Task: estimate the PBEsol result for KSrPdAg [Amm2].
Answer: electrical resistivity at 300 K 28.9 micro-ohm cm